DFT results

With DFT-r2SCAN, we obtain for PdPt2Se4 (#227) an average Bader charge of Pd of 0.07 e, an average Bader charge of Pt of 0.17 e and an average Bader charge of Se of -0.10 e.

Calculations on Rh2Au2Zn3 (#166) with DFT-r2SCAN yield an average Bader charge of Rh of -0.41 e, an average Bader charge of Au of -0.39 e and an average Bader charge of Zn of 0.53 e.

Calculations on TiTaIn2 (#123) with DFT-r2SCAN yield an average Bader charge of Ti of 0.82 e, an average Bader charge of Ta of 0.35 e and an average Bader charge of In of -0.58 e.

With r2SCAN+rVV10, we obtain for Fr3KPo2 (#115) an average Bader charge of Fr of 0.70 e, an average Bader charge of K of 0.80 e and an average Bader charge of Po of -1.45 e.

Calculations on Ta2RuRh (#139) with DFT-r2SCAN yield an average Bader charge of Ta of 1.15 e, an average Bader charge of Ru of -1.13 e and an average Bader charge of Rh of -1.18 e.

Calculations on Y8GeP3Se4 (#166) with DFT-r2SCAN yield an average Bader charge of Y of 1.79 e, an average Bader charge of Ge of -2.13 e, an average Bader charge of P of -2.03 e and an average Bader charge of Se of -1.51 e.

With r2SCAN+U+rVV10, we obtain for Tutton salt Tl2Mn(SO4)2·6H2O an average Bader charge of Tl of 0.85 e, an average Bader charge of Mn of 1.61 e, an average Bader charge of H of 0.64 e, an average Bader charge of S of 4.06 e and an average Bader charge of O of -1.37 e.

Calculations on Ti6Pt5Cu (C2/m) with DFT-r2SCAN yield an average Bader charge of Ti of 1.36 e, an average Bader charge of Pt of -1.52 e and an average Bader charge of Cu of -0.57 e.

Calculations on Ca2Ir5Si4 (#69) with DFT-r2SCAN yield an average Bader charge of Ca of 1.47 e, an average Bader charge of Ir of -1.55 e and an average Bader charge of Si of 1.20 e.

Calculations on K3ScTe3 (#12) with r2SCAN+rVV10 yield an average Bader charge of K of 0.81 e, an average Bader charge of Sc of 1.64 e and an average Bader charge of Te of -1.35 e.

With r2SCAN+rVV10, we obtain for NaBC6H3F5 (P21) an average Bader charge of Na of 0.89 e, an average Bader charge of B of 1.86 e, an average Bader charge of C of 0.43 e, an average Bader charge of H of -0.65 e and an average Bader charge of F of -0.68 e.

Calculations on Bi2Cu2O2TeS (#99) with DFT-r2SCAN yield an average Bader charge of Bi of 1.73 e, an average Bader charge of Cu of 0.37 e, an average Bader charge of O of -1.24 e, an average Bader charge of Te of -0.72 e and an average Bader charge of S of -1.02 e.

With DFT-r2SCAN, we obtain for LuRhSn (P-62m) an average Bader charge of Lu of 1.63 e, an average Bader charge of Rh of -1.42 e and an average Bader charge of Sn of -0.21 e.

With r2SCAN+rVV10, we obtain for Y6BiAs4 (#63) an average Bader charge of Y of 1.62 e, an average Bader charge of Bi of -1.87 e and an average Bader charge of As of -1.96 e.

With DFT-r2SCAN, we obtain for BaPdGe2 (Cmcm) an average Bader charge of Ba of 1.26 e, an average Bader charge of Pd of -0.69 e and an average Bader charge of Ge of -0.29 e.

With DFT-r2SCAN, we obtain for La2Ir5B4 (#69) an average Bader charge of La of 1.60 e, an average Bader charge of Ir of -0.65 e and an average Bader charge of B of 0.01 e.

With DFT-r2SCAN, we obtain for Ba5Pd3 (#12) an average Bader charge of Ba of 0.99 e and an average Bader charge of Pd of -1.65 e.

Calculations on CuIn (#63) with DFT-r2SCAN yield an average Bader charge of Cu of -0.33 e and an average Bader charge of In of 0.33 e.

With DFT-r2SCAN, we obtain for LiSr2RuN4 (#11) an average Bader charge of Li of 0.88 e, an average Bader charge of Sr of 1.51 e, an average Bader charge of Ru of 1.54 e and an average Bader charge of N of -1.36 e.

Calculations on Sr4AsS2 (Cmcm) with r2SCAN+rVV10 yield an average Bader charge of Sr of 1.38 e, an average Bader charge of As of -2.07 e and an average Bader charge of S of -1.57 e.

With DFT-r2SCAN, we obtain for Li2YbGeO2S2 (#5) an average Bader charge of Li of 0.89 e, an average Bader charge of Yb of 1.60 e, an average Bader charge of Ge of 1.90 e, an average Bader charge of O of -1.43 e and an average Bader charge of S of -1.21 e.

Calculations on Ba3AlF9 (#62) with DFT-r2SCAN yield an average Bader charge of Ba of 1.74 e, an average Bader charge of Al of 2.63 e and an average Bader charge of F of -0.87 e.

With r2SCAN+rVV10, we obtain for RbCmCl4 (#2) an average Bader charge of Rb of 0.87 e, an average QTAIM charge on Cm of 2.07 e and an average Bader charge of Cl of -0.74 e.

With r2SCAN+rVV10, we obtain for C10H10N4O6 (#43) an average Bader charge of C of 0.20 e, an average Bader charge of H of 0.25 e, an average Bader charge of O of -0.58 e and an average Bader charge of N of -0.25 e.